Ba2SbAsO6 (Fm-3m, no. 225) was studied in HSE06 hybrid DFT (remark: doubtful: the cell and its end members may not have kept one structure), where its mixing enthalpy with respect to R-3 BaSbO3 and R-3 BaAsO3 equals 5.409 meV per atom.